When the reaction Ni(CH2CHCH2)(Cp)* → Ni(Cp)* + CH2CHCH2* on Al/Ni-terminated NiAl(110) precovered with 2.1 CH3CH(CH2)CH3 per nm² (0.94 nm² cell) is calculated with optB88-vdW//rev-vdW-DF2 (remark: the same calculation in rev-vdW-DF2 missed its lab check on clean surfaces' barriers; the path may rise further; only an estimate, as no saddle converged), the activation barrier relative to the adsorbed reactant is 0.68 eV and the transition-state energy referenced to the vapour-phase reactant is -0.20 eV.
When an ordered monolayer of the sulfonic acid C8H18O3S (R-SO3H → RSO3* + ½ H2, R = octyl) on bare (100)-oriented TiN surface (3.74 molecules per nm², 1 per cell) is calculated with rev-vdW-DF2 (remark: this kind of calculation missed its lab check), the ML thickness (top atom of uncoated substrate to top atom of film, leaving out H) is 9.5 angstrom.
We ran LDA on orthorhombic antipolar ZrO2 (space group No. 61, Pbca) containing germanium on 6.25% and cerium on 6.25% of its cation sites (stress-free, one quasi-random Zr28Ge2Ce2O64 cell) (remark: not checked against measurements) and found that its ΔE vs. Pca2_1 is 6.8 meV per formula unit.
When the band of the symmetric N-H stretch of NH2 bonded to Si (one mode per cell) at the reacting site after the step Ru(dmbd)(CO)3 → Ru(dmbd)(CO)2* + CO (dmbd = 2,3-dimethylbutadiene) on β-Si3N4(0001) covered with NH2 (6.0 nm⁻²) and NH (6.0 nm⁻²) (1.5 nm² cell) is calculated with PBEsol (remark: the product may have lower forms), the ⟨d⟩ of the stretching bonds is 1.024 angstrom.